Computed values

LaSc0.5In0.5O3/LaScO3 interface on SrSn0.75Ti0.25O3(001) by a dielectric-dependent hybrid + SOC (remark: this method failed a lab check: barrier for electrons) => CBO (LaScO3 − LaSc0.5In0.5O3) -0.409 eV
ZnSSe (Se content 68.75%)/HgMgS (Hg content 25%) interface on ZnSe(001) by HSE06 + SOC => CBO (Hg0.25Mg0.75S − ZnS0.3125Se0.6875) -0.409 eV, VBO (ZnS0.3125Se0.6875 − Hg0.25Mg0.75S) 0.829 eV, calculated bandgap of ZnS0.3125Se0.6875 2.459 eV, calculated bandgap of Hg0.25Mg0.75S 2.879 eV
SiGe (Ge content 68.75%)/Ge interface on Si(001) by HSE06 + SOC => CBO (Ge − Si0.3125Ge0.6875) 0.145 eV, VBO (Si0.3125Ge0.6875 − Ge) -0.341 eV, calculated bandgap of Si0.3125Ge0.6875 0.651 eV, calculated bandgap of Ge 0.455 eV
In0.1875Al0.5625Ga0.25P/Al0.1875Ga0.8125As on GaAs(001) by HSE06 + SOC => CBO (Al0.1875Ga0.8125As − In0.1875Al0.5625Ga0.25P) 0.169 eV, VBO (In0.1875Al0.5625Ga0.25P − Al0.1875Ga0.8125As) -0.599 eV, calculated bandgap of In0.1875Al0.5625Ga0.25P 1.965 eV, calculated bandgap of Al0.1875Ga0.8125As 1.534 eV
β-Al0.5In0.25Ga1.25O3/β-(Al0.25Ga0.75)2O3 interface on β-Ga2O3(010) by a dielectric-dependent hybrid + SOC => CBO (β-(Al0.25Ga0.75)2O3 − β-Al0.5In0.25Ga1.25O3) 0.234 eV, calculated bandgap of β-Al0.5In0.25Ga1.25O3 5.172 eV, calculated bandgap of β-(Al0.25Ga0.75)2O3 5.440 eV
ZnSe/Zn0.8125Cd0.1875S0.3125Se0.6875 on GaAs(001) by HSE06 + SOC => CBO (Zn0.8125Cd0.1875S0.3125Se0.6875 − ZnSe) -0.190 eV, VBO (ZnSe − Zn0.8125Cd0.1875S0.3125Se0.6875) 0.161 eV, calculated bandgap of ZnSe 2.318 eV, calculated bandgap of Zn0.8125Cd0.1875S0.3125Se0.6875 2.289 eV
In0.125Al0.125Ga0.75As0.375Sb0.625/In0.375Al0.25Ga0.375P0.75Sb0.25 interface on InP(001) by HSE06 + SOC => CBO (In0.375Al0.25Ga0.375P0.75Sb0.25 − In0.125Al0.125Ga0.75As0.375Sb0.625) 0.153 eV, VBO (In0.125Al0.125Ga0.75As0.375Sb0.625 − In0.375Al0.25Ga0.375P0.75Sb0.25) 0.568 eV, calculated bandgap of In0.125Al0.125Ga0.75As0.375Sb0.625 0.686 eV, calculated bandgap of In0.375Al0.25Ga0.375P0.75Sb0.25 1.407 eV
AlAs0.9375P0.0625/AlAs0.5625P0.4375 on GaAs(001) by HSE06 + SOC => CBO (AlAs0.5625P0.4375 − AlAs0.9375P0.0625) -0.194 eV, VBO (AlAs0.9375P0.0625 − AlAs0.5625P0.4375) 0.121 eV, calculated bandgap of AlAs0.9375P0.0625 1.987 eV, calculated bandgap of AlAs0.5625P0.4375 1.914 eV
ZnMgSe (Zn content 81.25%)/ZnSeTe (Te content 18.75%) interface on GaAs(001) by HSE06 + SOC => CBO (ZnSe0.8125Te0.1875 − Zn0.8125Mg0.1875Se) 0.038 eV, VBO (Zn0.8125Mg0.1875Se − ZnSe0.8125Te0.1875) -0.522 eV, calculated bandgap of Zn0.8125Mg0.1875Se 2.490 eV, calculated bandgap of ZnSe0.8125Te0.1875 2.006 eV
CdSTe (Te content 31.25%)/ZnSTe (Te content 93.75%) interface on ZnTe(001) by HSE06 + SOC => CBO (ZnS0.0625Te0.9375 − CdS0.6875Te0.3125) 1.092 eV, VBO (CdS0.6875Te0.3125 − ZnS0.0625Te0.9375) -0.509 eV, calculated bandgap of CdS0.6875Te0.3125 1.304 eV, calculated bandgap of ZnS0.0625Te0.9375 1.888 eV
InGaAs (In content 18.75%)/Ge interface on Ge(110) by HSE06 + SOC (remark: this method failed a lab check: barrier for electrons) => CBO (Ge − In0.1875Ga0.8125As) 0.121 eV
AlGaAs (Al content 43.75%)/InGaP (In content 43.75%) interface on GaAs(001) by HSE06 + SOC => CBO (In0.4375Ga0.5625P − Al0.4375Ga0.5625As) -0.182 eV, VBO (Al0.4375Ga0.5625As − In0.4375Ga0.5625P) 0.221 eV, calculated bandgap of Al0.4375Ga0.5625As 1.916 eV, calculated bandgap of In0.4375Ga0.5625P 1.955 eV